| Formula | Case | Method | Remark | Second-moment width √M_2 of the full In, Ga and H ESR hyperfine envelope [mT] | Overall ESR hyperfine broadening from In, Ga and H nuclei (standard deviation σ, single dominant nucleus excluded) [mT] | Normalized participation ratio of the spin density (~170-atom cell) |
|---|---|---|---|---|---|---|
| a-InGaZnO4 at a low density of 4.75 g/cm³ | O vacancy (charge +1; the missing O was bonded to 1 In and 3 Zn; nearest metals In at 2.1 Å, Zn at 2.1 Å, Zn at 2.4 Å, Zn at 3.0 Å and Zn at 3.1 Å) | DFT-r2SCAN | not checked against measurements; a learned potential made the glass; it may ionize in a larger cell; this form is never the stable one in HSE06 | 499.6 | 39.2 | 0.048 |
| In-Ga-Zn oxide (amorphous, 1:3:2 metal atomic ratio) | O vacancy (charge +1; the missing O was bonded to 2 Ga and 1 Zn; nearest metals Ga at 1.7 Å, Zn at 2.9 Å, Ga at 3.0 Å, Ga at 3.1 Å and Ga at 3.3 Å) | DFT-r2SCAN | not checked against measurements; a learned potential made the glass; this form is never the stable one in HSE06 | 121.1 | 27.7 | 0.023 |